| formula | symmetry | method | result | measured |
|---|---|---|---|---|
| Li3Cu2Al | P-3m1 | anisotropic Eliashberg theory in PBEsol | critical temperature within the anisotropic Migdal–Eliashberg formalism 0.9 K | - |
| SrS (strontium sulfide) | Pm-3m | HSE06 hybrid DFT | formation enthalpy -2.03 eV/atom | SrS (phase not stated): formation enthalpy = -113 kcal/mol (alternative value) |
| LiCu2TaS4 | P-42m | r2SCAN meta-GGA | formation enthalpy -0.93 eV/atom | - |
| Sr3Nb6Si4O26 | Cm | r2SCAN meta-GGA | magnetic moment per atom 0.00 μB/atom | - |
| CoSn2 (cobalt distannide) | I4/mcm | r2SCAN meta-GGA | formation enthalpy 0.11 eV/atom | - |
| Tl4BaV2O8 | I4_1/a | r2SCAN+rVV10 | ρ 7.18 g/cm³; cohesive energy of the solid 5.04 eV/atom | - |
| YPt2B2C | I4/mmm | DFT (PBE) | formation enthalpy -0.61 eV/atom | - |
| SrCu2As2 | P4/nmm | r2SCAN, from the optical spectrum | intraband plasma frequency 4.59 eV | - |
| BiCd2O2(AsO4) | Cmc2_1 | HSE06 hybrid DFT | volume per atom 14.6 A^3/atom | - |
| Ca4Ga3Si5 | Pmm2 | r2SCAN meta-GGA | magnetic moment per atom 0.00 μB/atom | - |
| ThRuC2 | Amm2 | r2SCAN meta-GGA | magnetic moment per atom 0.00 μB/atom | - |
| K2PtBi2 | Cmcm | r2SCAN+rVV10 | magnetic moment per atom 0.00 μB/atom | - |